clean Co(0001), surface Co atom (bonded to H and 9 Co; level with the adsorbate-free surface's top heavy atom; one of 3 alike) beside reacted HCl (split into Cl (on Co) and H (on Co)), coverage 1.19 per nm² by PBEsol ΔSCF on r²SCAN+rVV10 geometries (remark: other products may be lower; about the mean of a spin-split line) → core-level Co 2p3/2 binding-energy shift (relative to the substrate's own line) -0.13 eV
p(2×2)-O/Ir(111) (0.25 ML, fcc hollow), Co atom (in C10H10Co2O4; bonded to 3 C and Co, and to 4 Ir of the surface) of reacted dicobalt hexacarbonyl tert-butylacetylene (split into C10H10Co2O4 (on Ir), CO (on Ir and O) and CO2 (with O from the slab, with no bond to the surface)), coverage 0.98 per nm² by RPBE ΔSCF on r²SCAN+rVV10 geometries (remark: not checked against measurements; other products may be lower; less sure for a transition metal in a compound) → core-level Co 2p3/2 binding-energy shift (relative to Co bonded to 5 C and Co in gaseous CCTBA, after adding the adsorbate-free surface's work function) -2.32 eV
bare CoSi2(111), ending in a Si-Co-Si trilayer, surface Co atom (bonded to 7 Si, and to I of the adsorbate; 0.4 Å below the adsorbate-free surface's top heavy atom) beside intact adsorbed SiH2I2, coverage 0.91 per nm² by PBEsol ΔSCF on r²SCAN+rVV10 geometries (remark: its lab check passed, but had no case like this; at best metastable, as a reacted form is lower) → core-level Co 2p3/2 binding-energy shift (relative to the substrate's own line) -0.32 eV
clean Ru(0001), Co atom (in C5H5Co; bonded to 5 C, and to 3 Ru of the surface) of the adsorbed product of the step Co(C5H5)(CO)* → Co(C5H5)* + CO* (earlier: CoCp(CO)2 dissociates at its bond to CO), coverage 0.99 per nm² by r²SCAN ΔSCF on r²SCAN+rVV10 geometries (remark: not checked against measurements; not fully relaxed in its magnetic state; may be in another magnetic state; the product may have lower forms; less sure for a transition metal in a compound) → core-level Co 2p3/2 binding-energy shift (relative to Co bonded to 7 C in gaseous CoCp(CO)2, after adding the adsorbate-free surface's work function) -3.00 eV, initial-state part of the Co 2p3/2 shift (relative to Co bonded to 7 C in gaseous CoCp(CO)2, after adding the adsorbate-free surface's work function) 0.41 eV, final-state (screening) part of the Co 2p3/2 shift (relative to Co bonded to 7 C in gaseous CoCp(CO)2, after adding the adsorbate-free surface's work function) -3.41 eV
bare (001) surface of C54-TiSi2, Co atom (bonded to H and 2 C, and to 2 Si and Ti of the surface) of intact adsorbed CoCp2, coverage 0.64 per nm² by RPBE ΔSCF on r²SCAN+rVV10 geometries (remark: not checked against measurements; the thin slab distorts; the surface is metastable, as it has a lower form; partly dissociated, with a bond stretched by over 18%; less sure for a transition metal in a compound) → core-level Co 2p3/2 binding-energy shift (relative to Co bonded to 7 C in gaseous CoCp(CO)2, after adding the adsorbate-free surface's work function) -4.55 eV
bare amorphous InGaZnO4, Co atom (bonded to 5 C and Co; one of 2 alike) of intact adsorbed dicobalt hexacarbonyl tert-butylacetylene, coverage 0.86 per nm² by r²SCAN ΔSCF on r²SCAN+rVV10 geometries (remark: not checked against measurements; one small patch, and a learned potential made the glass; less sure for a transition metal in a compound) → core-level Co 2p3/2 binding-energy shift (relative to Co bonded to 5 C and Co in gaseous CCTBA) -0.13 eV, initial-state part of the Co 2p3/2 shift (relative to Co bonded to 5 C and Co in gaseous CCTBA) 0.74 eV, final-state (screening) part of the Co 2p3/2 shift (relative to Co bonded to 5 C and Co in gaseous CCTBA) -0.87 eV
low-cristobalite SiO2 (101) facet terminated by single silanols at 4.9/nm², Co atom (in a molecule with no bond to the surface; bonded to 7 C) of intact adsorbed CoCp(CO)2, coverage 0.61 per nm² by HSE06 ΔSCF on r²SCAN+rVV10 geometries (remark: not checked against measurements; less sure for a transition metal in a compound) → core-level Co 2p3/2 binding-energy shift (relative to Co bonded to 7 C in gaseous CoCp(CO)2) 0.39 eV